Calculated properties

YTi2Rh2 in I4/mmm, No. 139, (100) surface, 6.3 Å slab
functional: PET-OMAD-S (machine-learned potential)
surface energy σ: 1.70 J/m²

CaAs2 in Pnma, No. 62, (010) surface, 7.6 Å slab
functional: mTASK
electron affinity: 2.05 eV

FeCoPt2 in Cm, No. 8
functional: PBEsol
E_f: -0.11 eV per atom

Hf2SnS5Se in Cm
functional: B1WC
remark: doubtful: it includes the strain energy of another functional's geometry
mixing enthalpy with respect to Cm Hf3S5Se and Cm Sn3S5Se: 22.12 meV per atom

Hf4AuGeN2 in P-6m2, No. 187
functional: PBEsol
mean density of states in a window of roughly ±0.4 eV centred on EF: 0.397 states/eV per atom

Nb5WC2N4 in Imm2, No. 44
functional: r2SCAN
a: 2.962 Å
lattice parameter b: 17.18 Å
lattice constant c: 5.132 Å

Rb2PtTe2 in Immm, No. 71, (100) surface, 4.0 Å slab
functional: r²SCAN+SOC
remark: doubtful
work function: 3.35 eV

Sc4NbCo5 in P4/mmm
functional: HSE06
magnetic moment per atom: 0.26 μ_B/atom

CsYSnCl6 in P312, No. 149, (11-20) surface, 7.2 Å slab
functional: r2SCAN
E_vac − E_VBM: 6.93 eV

MgVO3 in Cmcm, No. 63
functional: vdW-DF
remark: doubtful: it includes the strain energy of another functional's geometry
E_f: -2.80 eV per atom

Tl3BS3 in P21/m, Br substituting for S (site 2 of 2), 1 in 12
functional: r²SCAN+rVV10
remark: doubtful
substitution energy: 0.71 eV

VMo2TaS8 in Pmm2, No. 25, Va_S^0 defect (next to 2 Mo and 1 V), 24 atoms per supercell
functional: HSE06+D3(BJ)
mean density of states in a window of roughly ±0.4 eV centred on EF: 0.264 states/eV per atom